Computed values

G₀W₀@r²SCAN, with spin-orbit coupling where it matters, at 300 K run on tetragonal Ag2InBSe4 [I-4, no. 82] finished: G0W0 electron density-of-states effective mass = 0.13 m_e
G₀W₀@r²SCAN, with spin-orbit coupling where it matters, at 300 K run on triclinic Ca10InNb5O24 [P1, no. 1] finished: G0W0 electron density-of-states effective mass = 3.71 m_e